DFT results

an unsupported 8-cation-layer (101) slab cleaved from ferroelectric o-Hf₀.₅Zr₀.₅O₂ (Pca21) (polar axis c, Hf and Zr in alternate planes, with 1 × (O replaced by N on the positive face and H⁺ added on the negative face) per 37 Å² cell) was studied in r2SCAN+rVV10 (remark: not checked against measurements), where its surface energy γ (mean of both faces, relative to the crystal and free NH3 and H2O at 0 K) equals 2.30 J m⁻², its excess energy over the bulk monoclinic (P21/c) polymorph and free NH₃ and H₂O molecules at 0 K equals 700.0 meV per cation, its bulk energy difference ΔE, parent phase minus monoclinic (P21/c) phase equals 38.7 meV per cation and its ΔE_rxn per surface charge pair for bare slab + NH₃ → modified slab + H₂O equals 0.442 eV.
Within RPBE//rev-vdW-DF2, the (010) surface of PtSi (Pnma) (axes: 5.7 × 3.6 × 6.0 Å) (remark: not checked against measurements) is found to have a surface energy γ of 1.25 J m⁻².